Simulation summary

With optPBE-vdW, we obtain for Hf4AuSnN2 (P-6m2) a density of states within about 0.2 eV of the Fermi level of 0.378 states/eV per atom.
With PET-OMAD-S (machine-learned potential), we obtain for intermetallic TiAgIn (P6₃/mmc) an energy of formation of -0.1 eV per atom.